CsBrF2 [R-3m]; AM05; calculated smallest direct gap: 3.240 eV
Se (selenium) [P3_121]; rev-vdW-DF2; density: 5.066 g/cm³ [experimental value: density 4.8 g/cm³ (grey, 298 K)]
Na3MnH6 [R-3], -3.6% biaxial strain in the (11-20) plane; DFT-PBEsol; lowest optical phonon at the zone centre (negative if imaginary): 102.6 cm⁻¹
ordered Ba0.5Ca0.5AgAs [P-3m1], -1% biaxial strain in the (11-20) plane; DFT-r2SCAN; volume: 24.5 Å³/atom